Computed values

Formula; Symmetry; Theory; Result
HfZr4Zn3; P4/mmm, #123; DFT (r2SCAN); "hafnium 5d occupation number per atom 3.0; band center ε_5d − E_F of occupied Hf states -1.38 eV; zirconium 4d occupation number per atom 3.4; band center ε_4d − E_F of occupied Zr states -1.64 eV; zinc 3d occupation number per atom 9.9; band center ε_3d − E_F of occupied Zn states -7.32 eV"
Tl8Se3Br2; C2/m, #12; r²SCAN+rVV10; "thallium 6s occupation number per atom 1.8; centre of gravity of the occupied Tl 6s states with respect to the top of the valence band -4.74 eV; thallium 6p occupation number per atom 1.1; selenium 4p occupation number per atom 4.5; centre of gravity of the occupied Se 4p states with respect to the top of the valence band -1.77 eV; bromine 4p occupation number per atom 5.3"
Cs4Y3NpSe8; R-3m, #166; r²SCAN+rVV10; "selenium 4p occupation number per atom 4.9; centre of gravity of the occupied Se 4p states with respect to the top of the valence band -2.68 eV"
TaVMn2Ir2Al2; P-4m2, #115; DFT (r2SCAN); "iridium 5d occupation number per atom 8.0; band center ε_5d − E_F of occupied Ir states -4.10 eV; aluminum 3p occupation number per atom 2.5; band center ε_3p − E_F of occupied Al states -4.05 eV"
Nb5CrRu10B4; P4/m; DFT (r2SCAN); "niobium 4d occupation number per atom 4.0; band center ε_4d − E_F of occupied Nb states -3.01 eV; chromium 3d occupation number per atom 4.9; band center ε_3d − E_F of occupied Cr states -2.22 eV; ruthenium 4d occupation number per atom 7.2; band center ε_4d − E_F of occupied Ru states -3.20 eV"
Cu6GeTaS8; P6_3mc, #186; DFT (r2SCAN); "copper 3d occupation number per atom 9.7; band center ε_3d − E_F of occupied Cu states -2.12 eV; germanium 4s occupation number per atom 1.3; band center ε_4s − E_F of occupied Ge states -10.34 eV; germanium 4p occupation number per atom 2.1; tantalum 5d occupation number per atom 4.0"
LiMnPO4; Cmcm; r²SCAN+U; "manganese 3d occupation number per atom 5.2; centre of gravity of the occupied Mn 3d states with respect to the top of the valence band -2.17 eV; phosphorus 3p occupation number per atom 1.1; centre of gravity of the occupied P 3p states with respect to the top of the valence band -6.31 eV; oxygen 2p occupation number per atom 5.1; centre of gravity of the occupied O 2p states with respect to the top of the valence band -4.06 eV"
TaRu2Pd; P4/mmm, #123; DFT (r2SCAN); "tantalum 5d occupation number per atom 3.8; band center ε_5d − E_F of occupied Ta states -2.99 eV; ruthenium 4d occupation number per atom 7.3; band center ε_4d − E_F of occupied Ru states -2.54 eV; palladium 4d occupation number per atom 9.0; band center ε_4d − E_F of occupied Pd states -4.00 eV"
Ag9Au2Zn; P4/mmm, #123; DFT (r2SCAN); "silver 4d occupation number per atom 9.9; band center ε_4d − E_F of occupied Ag states -4.83 eV; gold 5d occupation number per atom 9.8; band center ε_5d − E_F of occupied Au states -4.33 eV; zinc 3d occupation number per atom 10; band center ε_3d − E_F of occupied Zn states -7.69 eV"
Ti6O7; P-1, #2; r²SCAN+U; "titanium 3d occupation number per atom 2.4; band center ε_3d − E_F of occupied Ti states -3.33 eV; oxygen 2p occupation number per atom 5.0; band center ε_2p − E_F of occupied O states -6.10 eV"
PtAu2Zn3; P4/mmm, #123; DFT (r2SCAN); "platinum 5d occupation number per atom 9.3; band center ε_5d − E_F of occupied Pt states -3.66 eV; gold 5d occupation number per atom 9.8; band center ε_5d − E_F of occupied Au states -5.23 eV; zinc 3d occupation number per atom 10; band center ε_3d − E_F of occupied Zn states -7.86 eV"
Ti8CoGa2; Immm, #71; DFT (r2SCAN); "gallium 4p occupation number per atom 2.8; band center ε_4p − E_F of occupied Ga states -2.52 eV"
GeSb; C2/m, #12; r²SCAN+rVV10; "antimony 5p occupation number per atom 3.2; centre of gravity of the occupied Sb 5p states with respect to the top of the valence band -3.30 eV"
C2H8INS; P2_1/c, #14; r²SCAN+rVV10; "carbon 2p occupation number per atom 2.9; centre of gravity of the occupied C 2p states with respect to the top of the valence band -5.69 eV; hydrogen 1s occupation number per atom 0.6; centre of gravity of the occupied H 1s states with respect to the top of the valence band -6.54 eV; nitrogen 2p occupation number per atom 3.8; centre of gravity of the occupied N 2p states with respect to the top of the valence band -8.47 eV"
Hf3RuIr2; Cmmm, #65; DFT (r2SCAN); "hafnium 5d occupation number per atom 2.9; band center ε_5d − E_F of occupied Hf states -3.67 eV; ruthenium 4d occupation number per atom 7.4; band center ε_4d − E_F of occupied Ru states -3.08 eV; iridium 5d occupation number per atom 7.9; band center ε_5d − E_F of occupied Ir states -3.80 eV"
InAlSb2; I-42d, #122; r²SCAN+rVV10; "indium 5s occupation number per atom 1.1; centre of gravity of the occupied In 5s states with respect to the top of the valence band -5.83 eV; indium 5p occupation number per atom 1.8; aluminum 3p occupation number per atom 1.9; antimony 5s occupation number per atom 1.4; centre of gravity of the occupied Sb 5s states with respect to the top of the valence band -9.39 eV"